Simulation summary

Crystal & Symmetry & Theory & Main component V$_{zz}$ of the EFG tensor at O [×10²¹ V/m²] & η$_Q$(O) & Magnitude of the O quadrupole coupling constant [MHz] & Maximum oxygen nuclear quadrupole resonance (NQR) frequency [MHz] \\
\hline
RuBiCaO$_6$ & P$\bar{3}$1c & r2SCAN & -7.66 & 0.88 & 4.74 & 1.28 \\